r2SCAN+rVV10 run on TaCl5 on the clean TiN(111) surface, Ti-terminated, molecularly adsorbed at 1.08 per nm² (remark: the program warned about an electronic state; may include a change of the slab's magnetic state; the slab's magnetism is unchecked; the slab's magnetism is probably much exaggerated; at best metastable, as a reacted form is lower in r2SCAN+rVV10) finished: min. d(Ta–Ti), adsorbate Ta to surface Ti = 2.64 Å, min. d(Cl–Ti), adsorbate Cl to surface Ti = 2.44 Å, largest change in tantalum-chlorine bond length on adsorption = 0.249 Å